Calculated properties

compound  space group  functional  result
triclinic lanthanum yttrium chromium oxide (La₃YCr₄O₁₆)  P1, #1  r2SCAN+U  G-modulus 36 GPa; E-modulus 99 GPa
orthorhombic S₂Sc₂Te  Immm, #71  Boltzmann equation in r2SCAN+rVV10  wave-like tunneling fraction of the lattice thermal conductivity at 300 K from the Boltzmann transport equation with r2SCAN 2.34 %; highest-to-lowest directional ratio of lattice thermal conductivity κl at 300 K obtained by solving the BTE with r2SCAN force constants 1.72; smallest principal value of the lattice thermal conductivity tensor at 300 K from the Boltzmann transport equation with r²SCAN 4.66 W/(m·K); average frequency-normalised phonon broadening at 300 K from r2SCAN including dispersion interactions 3.3 %; BTE-calculated mean phonon thermal conductivity κph at 300 K using the r²SCAN functional 6.68 W/(m·K)